Calculated properties

Pd3Ge2O5 in C2/m | r²SCAN | E_form -1.16 eV per atom